DFT results

hydroxylated anatase TiO2(001), with 4.7 terminal OH per nm², Ti atom (in F3Ti; bonded to 3 F, and to 2 O of the surface) of the adsorbed product of the step O-H* + TiF4 → O-TiF3* + HF, coverage 0.78 per nm² by r2SCAN ΔSCF on r2SCAN+rVV10 geometries (remark: not checked against measurements; the real surface's full reconstruction is left out; the product may have lower forms; less sure for a transition metal in a compound) → initial-state part of the Ti 2p3/2 shift (relative to Ti bonded to 4 F in gaseous TiF4) -0.94 eV